Computed values

Within ωB97X-D3(BJ), gaseous Zr(GeH3)(NMe2)3 (name: tris(dimethylamido)(germyl)zirconium) is found to have an interatomic distance d(Zr-Ge) of 2.752 Å, a distance from central Zr to ligand N of 2.019 Å, a Ge–Zr–N interatomic angle of 105 degrees and a θ(N–Zr–N) of 114 degrees.